Calculated properties

Calculations on Pb3SnTi2O9 [Cmmm, orthorhombic] (at 1.5 GPa) with PBEsol yield a V/N of 12.5 Å^3/atom.

Calculations on wurtzite AlP [P63mc] with PBE yield a V/N of 20.9 Å^3/atom.

With PET-OMAD-S (machine-learned potential), we obtain for CdZn5S6 [P3m1] (at 1.5 GPa) a V/N of 19.7 Å^3/atom.

With SevenNet-0 (machine-learned potential), we obtain for ordered Sn0.875Si0.125 [P3m1, trigonal] (+0.75% biaxial strain in the (0001) plane) a V/N of 34.4 Å^3/atom.